Task: estimate the GGA-PBE result for a 2D sheet of Re2VS4Se2.
Answer: mean density of states in a window of roughly ±0.2 eV centred on EF 0.391 states/eV per atom

Q: What does r²SCAN give for body-centered cubic Ru?
A: The mean density of states in a window of roughly ±0.2 eV centred on EF is 1.869 states/eV per atom.

Task: estimate the r²SCAN+rVV10 result for monoclinic Ta2Nb3CN4 (Cm, #8).
Answer: mean density of states in a window of roughly ±0.2 eV centred on EF 0.306 states/eV per atom

Q: What does GGA-PBEsol give for CaAuGe (P-62m) (remark: doubtful)?
A: The mean density of states in a window of roughly ±0.2 eV centred on EF is 0.478 states/eV per atom.

Task: estimate the GGA-PBE result for C54 TiSi2 (pressure: 2.5 GPa).
Answer: mean density of states in a window of roughly ±0.2 eV centred on EF 0.367 states/eV per atom

Q: What does GGA-PBEsol give for trigonal V2N (P-31m, #162) (same cell size and shape as Ta2N)?
A: The mean density of states in a window of roughly ±0.2 eV centred on EF is 0.912 states/eV per atom.

Task: estimate the r²SCAN+rVV10 result for Pt3Se4Te2 (P3m1).
Answer: mean density of states in a window of roughly ±0.2 eV centred on EF 0.275 states/eV per atom

Q: What does AM05 give for NiAg (R-3m) (remark: doubtful)?
A: The mean density of states in a window of roughly ±0.2 eV centred on EF is 1.112 states/eV per atom and the DOS spin polarization near EF is -59.18 %.

Q: What does GGA-PBEsol give for Zr4CN2 (I4/mmm) (+3% uniaxial strain along [110], other dimensions held)?
A: The mean density of states in a window of roughly ±0.2 eV centred on EF is 0.537 states/eV per atom, the strain energy per atom is 12.62 meV per atom and the uniaxial stress (+ tensile, − compressive) is 9.643 GPa.

Q: What does r²SCAN give for Hf4PtCd (C2/m)?
A: The mean density of states in a window of roughly ±0.2 eV centred on EF is 0.551 states/eV per atom.

Task: estimate the rSCAN result for CuO (Fm-3m).
Answer: mean density of states in a window of roughly ±0.2 eV centred on EF 0.723 states/eV per atom and average electron speed at the Fermi level 4.682 10⁵ m/s

Q: What does PW91 give for tetragonal Pt2CuIn (P4/mmm, #123) (-2% [100] uniaxial strain)?
A: The mean density of states in a window of roughly ±0.2 eV centred on EF is 0.278 states/eV per atom.